Computed values

- Ag2Te4O11 [P-1], (010) surface, ending in 2 O over O: r2SCAN meta-GGA surface energy 0.72 J m-2
- Ga$_2$Ni$_6$Y$_3$ [#229], (211)-oriented surface, terminated by a half-occupied layer of Ga over Y: r2SCAN meta-GGA surface energy 1.72 J m-2
- Pd$_3$V$_2$ [#139], (103)-oriented surface, terminated by a half-occupied layer of Pd over V, Pd and Pd: r2SCAN meta-GGA surface energy 1.93 J m-2
- Mg$_5$Zn$_2$ [#15], (100)-oriented surface, terminated by Mg over MgZn: r2SCAN meta-GGA surface energy 0.85 J m-2
- As$_2$Cs$_4$MnS$_8$ [#2], ($\bar{1}$11)-oriented surface, terminated by S over 2 Cs: r²SCAN+rVV10 surface energy 0.21 J m-2
- Ba$_2$O$_{18}$Ru$_7$ [#2], (011)-oriented surface, terminated by O (out of 3 O) over O, Ru, 2 O (out of 3 O) and Ru: r2SCAN meta-GGA surface energy 1.00 J m-2
- Cu$_2$Ga$_4$Sr$_3$ [#12], (001)-oriented surface, terminated by Ga over Sr: r2SCAN meta-GGA surface energy 0.77 J m-2
- C$_8$H$_{16}$Mn$_3$N$_6$O$_{16}$ [#2], (011)-oriented surface, terminated by H over H, OH, OH, OH, ONH, CO and C$_3$H: r²SCAN+U+rVV10 surface energy 0.24 J m-2
- Dy2Cu(SO4)2(TeO3)2 [P-1], (011) surface, ending in half a plane of O over half a plane of S2O2, O, half a plane of O and Dy: r2SCAN meta-GGA surface energy 0.48 J m-2
- MgZnSe2 [I-42d], (101) surface, ending in half a plane of Se over Zn: r²SCAN+rVV10 surface energy 0.90 J m-2
- AgP$_2$S$_6$Sc [#163], (0001)-oriented surface, terminated by 3 S over P: r²SCAN+rVV10 surface energy 0.14 J m-2
- BaCuS$_3$ [#4], (100)-oriented surface, terminated by Cu over 2 S: r²SCAN+rVV10 surface energy 0.53 J m-2
- GdS$_3$Sc [#62], (121)-oriented surface, terminated by S over 2 S, S and S: r2SCAN meta-GGA surface energy 0.72 J m-2
- T2-molybdenum borosilicide, (001)-oriented surface, terminated by a half-occupied layer of Si over 2 Mo: r2SCAN meta-GGA surface energy 2.83 J m-2
- Y$_2$WO$_6$ (yttrium oxytungstate) [#19], (011)-oriented surface, terminated by a half-occupied layer of O over O: r2SCAN meta-GGA surface energy 1.31 J m-2
- triclinic CoNa₃O₃(100) surface [P-1], outermost layer Na, subsurface Co: r²SCAN+U surface energy 0.68 J m-2
- Nd(NH$_2$SO$_3$)$_3$·2H$_2$O [#2], (010)-oriented surface, terminated by 3 H over NH$_2$O, O, N, O, H, HSO, O, S, O and NHSO: r²SCAN+rVV10 surface energy 0.26 J m-2
- rhombohedral arsenic telluride, (0001)-oriented surface, terminated by Te over As: r²SCAN+rVV10 surface energy 0.18 J m-2
- AuCaSb [#186], (10$\bar{1}$0)-oriented surface, terminated by a half-occupied layer of Ca over AuSb: r2SCAN meta-GGA surface energy 0.84 J m-2
- Mg2PtSi [P63/mmc], (10-11) surface, ending in Mg over MgSi: r2SCAN meta-GGA surface energy 1.07 J m-2
- InMnNi$_2$ [#225], (110)-oriented surface, terminated by InMnNi2 over InMnNi2: r2SCAN meta-GGA surface energy 1.43 J m-2
- CaMg$_2$Pt [#62], (100)-oriented surface, terminated by Ca over Pt: r2SCAN meta-GGA surface energy 1.11 J m-2
- Cu3Se2 [P-421m], (001) surface, ending in Se over Cu: r2SCAN meta-GGA surface energy 0.41 J m-2
- AuInSr [#62], (101)-oriented surface, terminated by SrAu over Sr: r2SCAN meta-GGA surface energy 0.61 J m-2